Calculated properties

Crystal; Space group; Case; Theory; Remark; Result
AlGaN₂; Pmn2₁; (001)-plane biaxial strain: -3%; GGA-PBEsol; -; cell volume per atom 10.4 Å³/atom
NiPdAg2O4; P2/m; -; BEEF-vdW; -; wavenumber of the lowest-lying optical phonon at the Brillouin zone centre (negative if imaginary) 36.37 cm^-1
CMo₂; P-3m1; -; GGA-PBEsol; -; "average DOS within approximately ±0.4 eV of the Fermi level 0.520 states/eV per atom; ω_max(Γ) of the simulation cell 676.1 cm^-1"
In₂Ag₆Ca₃Sr; Pm; -; PET-OMat-S (machine-learned potential); -; "S-wave velocity of the polycrystalline material 1.532 km s⁻¹; Debye temperature Θ_D from the average sound velocity 174.7 K"
SnBe₂GeP₄; I-4; fixed Be₂SnSiP₄ cell; SCAN0; -; calculated minimum vertical band gap 2.556 eV
AlCo₄Nb; F-43m; -; SG4; -; cell volume per atom 11.8 Å³/atom
LiYO₂; P6₃/mmc; -; GGA-PBEsol; -; "average high-frequency dielectric constant 3.474; orientationally averaged refractive index in the long-wavelength limit 1.864; optical anisotropy Δn (n_e − n_o) -0.236"
Bi3SbSe2Te4; R3m; -0.75% uniaxial strain along [1-100]; rVV10; -; cell volume per atom 33.3 Å³/atom
GaInTe₃; Cmc2₁; uniaxial strain ∥ [100]: +1.5%; r2SCAN+D3(BJ); without LO-TO splitting; top zone-centre optical mode 231 cm^-1
LaPd2Al; R-3m; -; optB88-vdW; -; wavenumber of the lowest-lying optical phonon at the Brillouin zone centre (negative if imaginary) 96.45 cm^-1
trigonal BaSi2; P-3m1; at 4 GPa; r²SCAN; -; "Fermi-surface average of v_F 5.889 10⁵ m/s; unscreened plasma energy averaged over polarisation directions 4.004 eV; in-plane Drude plasma frequency 4.309 eV; intraband plasma energy for polarisation parallel to the c axis 3.311 eV; ⟨ρλ⟩ (orientational average) 22.13 10⁻¹⁶ Ω m²; resistivity–mean free path product in the basal plane 19.92 10⁻¹⁶ Ω m²"
ZrScSi₂Sb₂; P4mm; -; GGA-PBEsol; -; "second-order elastic constant C33 179.1 GPa; second-order elastic constant C44 85.98 GPa; Poisson's ratio (Voigt–Reuss–Hill average) 0.194; longitudinal sound speed in the polycrystalline material 5.781 km s⁻¹; S-wave velocity of the polycrystalline material 3.561 km s⁻¹; Debye temperature Θ_D from the average sound velocity 431.5 K"
RhTiSc; P-62m; -; PET-OMAD-S (machine-learned potential); -; cell volume per atom 17.5 Å³/atom
thortveitite (scandium pyrosilicate); C2/m; (001)-plane biaxial strain: +1.2%; DD-r2SCANH; -; calculated bandgap energy 7.99 eV
GaReSi; P4/nmm; -; vdW-DF-C09; -; calculated bandgap energy 0.18 eV
B₄N₂PAs; R3m; uniaxial strain ∥ [0001]: -1%; HSE; -; calculated bandgap energy 0.75 eV